Computed values

Crystal & System & Functional & Remark & Result \\
\hline
amorphous GeSbSeS (atomic ratio Ge:Sb:Se:S = 10:28:42:20) & - & r²SCAN+rVV10 & a learned potential made the glass & density 4.51 g/cm³ \\
amorphous Al$_3$NO$_3$ & P$_{\mathrm{Al}}$ & HSE06 hybrid DFT & this method missed its lab check in oxides; a learned potential made the glass & standard deviation over sites of the vertical level above valence band (charge +1 to +2) 0.57 eV; standard deviation over sites of the vertical level above valence band (charge +1 to 0) 0.53 eV; standard deviation over sites of the vertical level above valence band (charge 0 to +1) 0.39 eV; standard deviation over sites of the vertical level above valence band (charge -1 to 0) 0.64 eV \\
amorphous GeAsTeSe (atomic ratio Ge:As:Te:Se = 12:15:10:63) & - & r²SCAN+rVV10 & a learned potential made the glass & electronic dielectric constant 7.65; static dielectric constant 10.3 \\
amorphous Si$_{25.7}$Ti$_{7.7}$O$_{66.7}$ & - & r²SCAN+rVV10 & a learned potential made the glass & density 2.45 g/cm³ \\